Computed values

Q: What does BLYP give for AuVO3 (space group #148)?
A: The average electron effective mass is 1.86 m0.

Task: estimate the MVS result for Lu3ScS4F4 (space group #107).
Answer: average electron effective mass 0.46 m0

Task: estimate the TASK result for Pt3SO5 (space group R3).
Answer: average electron effective mass 1.11 m0

Q: What does BEEF-vdW give for ZrTiTe4Br4 (space group #5)?
A: The average electron effective mass is 0.76 m0.

Q: What does rVV10 give for MgGeTe2 (space group P63mc)?
A: The average electron effective mass is 0.30 m0.

Q: What does LDA give for SrCa2Se3 (space group #164)?
A: The average electron effective mass is 0.36 m0.

Task: estimate the r2SCAN result for Ca4Nb2O9 (space group P63/m).
Answer: average electron effective mass 2.10 m0

Task: estimate the r2SCAN result for BaSrZr2O6 (space group #44).
Answer: average electron effective mass 0.67 m0

Task: estimate the vdW-DF2 result for RhSc2AlS6 (space group #148).
Answer: average electron effective mass 1.35 m0

Task: estimate the r2SCAN result for Ca2HfS4 (space group I4/mmm) (remark: doubtful).
Answer: average electron effective mass 0.25 m0

Q: What does SOGGA give for Mg3AlGaO6 (space group R3m)?
A: The average electron effective mass is 0.32 m0.

Task: estimate the r2SCAN result for ordered Mg0.25Hg0.75S (space group #215).
Answer: average electron effective mass 0.10 m0

Task: estimate the MS-PBEl result for Mg2CdZn2O5 (space group #119).
Answer: average electron effective mass 0.24 m0

Q: What does r2SCAN+D3(BJ) give for Al4TeSe3At4 (space group #1) (remark: doubtful)?
A: The average electron effective mass is 0.41 m0.

Task: estimate the PBEsol result for Cs2Al2N2S (space group #12).
Answer: average electron effective mass 0.54 m0

Q: What does r2SCAN give for LiZrAsO5 (space group C2/c)?
A: The average electron effective mass is 0.64 m0.

Task: estimate the r2SCAN result for Li2TlGaSe4 (space group #82).
Answer: average electron effective mass 0.27 m0

Q: What does mTASK give for CeSnO4 (space group #123) (superlattice with 1/1 periodicity)?
A: The average electron effective mass is 0.45 m0.

Task: estimate the r2SCAN+D3(BJ)-ATM result for Sr5Ca3N4Se (space group #8).
Answer: average electron effective mass 1.29 m0

Task: estimate the mTASK result for Cd2MgCaSe4 (space group #10).
Answer: average electron effective mass 0.28 m0

Q: What does mBJ give for GaAlNSb (space group #9)?
A: The average electron effective mass is 0.13 m0.

Q: What does LDA give for Mg2LiCuV2O8 (space group #38)?
A: The average electron effective mass is 3.57 m0.

Q: What does HSE06 give for InGa5ScN7 (space group #160)?
A: The average electron effective mass is 0.20 m0.

Q: What does r2SCAN give for BaBiSbO6 (space group #149)?
A: The average electron effective mass is 0.51 m0.